Computed values

formula	space group	functional	permittivity at 633 nm (ε1)	permittivity at 633 nm (ε2)
Ti2TaPd	P4/mmm, No. 123	DFT-r2SCAN	-7.9	21
Ca2MgGe2	P4/mbm, No. 127	DFT-r2SCAN	3.3	8.7
RhIr3	Cmmm	DFT-r2SCAN	-25	38
NaAg5Cl8	I-4, No. 82	r2SCAN+rVV10	1.5	0.92
TaVAl2	P4/mmm, No. 123	DFT-r2SCAN	-6.6	19
BaCaPd10	Pmmm, No. 47	DFT-r2SCAN	-8.0	17
BiCu2Te2	P63/mmc	r2SCAN+rVV10	1.5	29
D022 NbPd3	I4/mmm	DFT-r2SCAN	13	30
Ca4YAu5	P4/mmm, No. 123	DFT-r2SCAN	-5.6	4.0
YbIrIn5	P4/mmm, No. 123	DFT-r2SCAN	-6.2	25
BaAgAuBi2	P2_1/m, No. 11	r2SCAN+rVV10	1.4	16
Ca2Pt3CuAs4	P-4m2, No. 115	DFT-r2SCAN	-4.8	8.5